Simulation summary

With PBEsol on HSE06 geometries, we obtain for a Li dopant on an Al site next to a Ga dopant on an Al site in wurtzite aluminium nitride in P63mc, no. 186 (charge 0, spin 1, about Cs symmetry, nucleus: Al with 4 N at 1.86 to 1.89 Å, 1.89 Å from the atom with the most spin, mean of 2 alike) (remark: the isotropic part lacks core polarization) an isotropic component of the aluminum-27 hyperfine interaction of -10.9 MHz and an axial part b of the aluminum-27 hyperfine interaction (A∥ = A_iso + 2b) of 0.43 MHz.